{"formula": "(110)-oriented Ru16 Si15 Ta1 surface", "sg": "Fm-3m", "xc": "PET-MAD, on structures that it relaxed and DFT didn't", "remark": "on the RuSi side of (110), with the saddle 0.39 eV below the gas", "activation energy for dissociative chemisorption of H2(g) (ML potential energies and geometries) [eV]": 0.00}